According to PBEsol, the (001) surface of α-Sr2CrO4 (space group I4/mmm) (18.8 Å film) has a density of states within about 0.2 eV of the Fermi level of 0.395 states/eV per atom, a spin polarisation near the Fermi level of 91.13 % and a largest spin moment on one atom of 1.499 μB.

According to r2SCAN, the (101) surface of Zr2Ir (space group I4/mcm) (8.5 Å film) has a density of states within about 0.2 eV of the Fermi level of 0.974 states/eV per atom.

At the HSE06 level, Mg2InN (space group P63/mmc) shows a density of states within about 0.2 eV of the Fermi level of 0.237 states/eV per atom.

According to optB88-vdW, the (010) surface of Y6As5Bi (space group C2/m) (12.4 Å film) has a density of states within about 0.2 eV of the Fermi level of 0.155 states/eV per atom.

At the HSE06 level, a (0001)-oriented surface of rhombohedral Bi8Pd3Pt (space group R-3) (7.8-Å-thick slab) (remark: doubtful) shows a density of states within about 0.2 eV of the Fermi level of 0.368 states/eV per atom.

At the PBEsol level, a (001)-oriented surface of cubic Pd12W (space group Im-3) (3.7-Å-thick slab) shows a density of states within about 0.2 eV of the Fermi level of 1.331 states/eV per atom.

According to r2SCAN, a (001)-oriented surface of monoclinic Mo4W2Ta2Ti (space group C2/m) (13.4-Å-thick slab) has a density of states within about 0.2 eV of the Fermi level of 0.641 states/eV per atom.

At the r2SCAN+SOC level, a (111)-oriented surface of cubic In2Rh (space group Fm-3m) (10.9-Å-thick slab) (remark: doubtful) shows a density of states within about 0.2 eV of the Fermi level of 0.498 states/eV per atom.

According to HSE06, a (11-20)-oriented surface of trigonal InAuCo (space group P3m1) (6.7-Å-thick slab) has a density of states within about 0.2 eV of the Fermi level of 0.271 states/eV per atom, a spin polarisation near the Fermi level of -3.62 % and a largest spin moment on one atom of 1.989 μB.

According to HSE06, the (001) surface of Li4IrO5 (space group I4/m) (7.8 Å film) has a density of states within about 0.2 eV of the Fermi level of 0.414 states/eV per atom.

At the PBEsol level, a slab cut parallel to the (101) plane of Al3PtRu2 (~11 Å thick ({310} of the parent cubic lattice)) shows a density of states within about 0.2 eV of the Fermi level of 0.517 states/eV per atom.

At the r2SCAN level, a (001)-oriented surface of orthorhombic CoIr (space group Pnma) (10.3-Å-thick slab) shows a density of states within about 0.2 eV of the Fermi level of 0.992 states/eV per atom, a spin polarisation near the Fermi level of -10.72 % and a largest spin moment on one atom of 2.190 μB.

At the HSE06 level, a (10-11)-oriented surface of rhombohedral Y2La3 (space group R-3m) (9.3-Å-thick slab) shows a density of states within about 0.2 eV of the Fermi level of 1.292 states/eV per atom.

At the HSE06 level, a (100) film of SrMgAg (about 8 Å thick (on the ordered crystal's own axes), with Au for the outermost Ag) shows a density of states within about 0.2 eV of the Fermi level of 0.331 states/eV per atom.

At the LDA level, CaRuCoAs2 (space group I-4m2) shows a density of states within about 0.2 eV of the Fermi level of 0.453 states/eV per atom.

At the r2SCAN level, a (101)-oriented surface of tetragonal Al4Co5Ti (space group P4/mmm) (5.6-Å-thick slab) (remark: doubtful) shows a density of states within about 0.2 eV of the Fermi level of 0.477 states/eV per atom, a spin polarisation near the Fermi level of -0.04 % and a largest spin moment on one atom of 1.786 μB.

At the LDA level, a (110)-oriented surface of tetragonal AlPtCoIr (space group P4mm) (7.8-Å-thick slab) shows a density of states within about 0.2 eV of the Fermi level of 1.077 states/eV per atom, a spin polarisation near the Fermi level of -55.66 % and a largest spin moment on one atom of 1.891 μB.

According to r2SCAN, a (10-10)-oriented surface of trigonal NbTa2C3 (space group P-3m1) (5.4-Å-thick slab) has a density of states within about 0.2 eV of the Fermi level of 0.343 states/eV per atom.

According to vdW-DF-cx, a slab cut parallel to the (110) plane of RhW (~8 Å thick ({100} of the parent cubic lattice)) has a density of states within about 0.2 eV of the Fermi level of 1.008 states/eV per atom.

At the WC level, a (010)-oriented surface of monoclinic AuPdCa2 (space group P21/m) (4.5-Å-thick slab) (remark: doubtful) shows a density of states within about 0.2 eV of the Fermi level of 0.532 states/eV per atom.

At the r2SCAN level, a (010)-oriented surface of orthorhombic Al5Ir6Zr (space group Cmmm) (12.5-Å-thick slab) shows a density of states within about 0.2 eV of the Fermi level of 0.516 states/eV per atom.

At the HSE06 level, a (110)-oriented surface of cubic HgGd (space group Pm-3m) (15.7-Å-thick slab) shows a density of states within about 0.2 eV of the Fermi level of 0.636 states/eV per atom, a spin polarisation near the Fermi level of 15.59 % and a largest spin moment on one atom of 7.451 μB.

At the mBEEF level, a (001)-oriented surface of tetragonal Pd4P (space group I41/a) (8.3-Å-thick slab) shows a density of states within about 0.2 eV of the Fermi level of 0.442 states/eV per atom.

At the LDA level, a (110)-oriented surface of cubic AlFeRuTi (space group F-43m) (6.3-Å-thick slab) shows a density of states within about 0.2 eV of the Fermi level of 0.990 states/eV per atom, a spin polarisation near the Fermi level of -36.75 % and a largest spin moment on one atom of 1.702 μB.